Within MS1, CaSeF6 (C2/m) (remark: doubtful: it includes the strain energy of another functional's geometry) is found to have a formation energy of -2.45 eV per atom.
Ga9SnBi2 (P4/mmm) was studied in PET-OMat-S (machine-learned potential) (remark: doubtful: it relaxed to a cell whose proportions differ from the given one's by over 8%), where its formation energy equals 0.08 eV per atom.